| formula | symmetry | case | method | remark | result |
|---|---|---|---|---|---|
| Al3Ti | No. 139 | Al vacancy, Al on 4d in the ideal crystal, tetragonal D0_22 polymorph | LAK + defect scattering theory | not checked against measurements | residual resistivity in the dilute limit (averaged over directions) 18.5 μΩ cm per at.% |
| Al3Cu2 | No. 164 | Cu vacancy | LAK + defect scattering theory | not checked against measurements | residual resistivity in the dilute limit (averaged over directions) 3.95 μΩ cm per at.% |
| Pd2Si | No. 189 | interstitial Pd | RPBE + defect scattering theory | not checked against measurements; the crystal distorts easily, so it may depend on the cell; a host atom left its site as it relaxed; may depend on the cell's size; another form has nearly the same energy | residual resistivity in the dilute limit (averaged over directions) 46.2 μΩ cm per at.% |
| Al3Ni2 | No. 164 | Ni-on-Al antisite defect, crystallographic position 2d, occupied by Al in the ideal crystal | r2SCAN + defect scattering theory | not checked against measurements | residual resistivity in the dilute limit (averaged over directions) 22.5 μΩ cm per at.%; residual resistivity in the dilute limit (along a) 15.9 μΩ cm per at.%; residual resistivity in the dilute limit (along c) 35.8 μΩ cm per at.% |
| Ru | No. 194 | substitutional I | RPBE + defect scattering theory | - | residual resistivity in the dilute limit (averaged over directions) 9.93 μΩ cm per at.% |
| Ni3Si | No. 221 | oxygen displaced off-center from the silicon lattice site | RPBE + defect scattering theory | not checked against measurements | residual resistivity in the dilute limit 38.2 μΩ cm per at.% |
| Al2Cu | No. 140 | interstitial Al, displacing one Cu atom from its lattice site | PBEsol + defect scattering theory | not checked against measurements; less reliable, as a host atom has left its site | residual resistivity in the dilute limit (averaged over directions) 4.68 μΩ cm per at.% |
| Ir | Fm-3m | W on Ir's site | LAK + defect scattering theory | spin-orbit coupling would change it | residual resistivity in the dilute limit 2.34 μΩ cm per at.% |